Simulation summary

Calculations on ScC2 (P6/mmm) with SCAN yield an energy of formation of 0.40 eV per atom.